Calculated properties

At the rev-vdW-DF2 level, SiHCl3 adsorbed on Si-terminated MnP-type RhSi(011) (axes b < a < c) precovered with 3.8 CH2CHCH2 per nm² (1.58 nm² cell) (remark: the layer has a lower arrangement that the search missed) shows a q<sub>ads</sub> (Bader) of -0.01 e, a change in work function due to adsorption of 0.20 eV and a highest unscaled harmonic adsorbate frequency ω<sub>max</sub> of 2201 cm-1.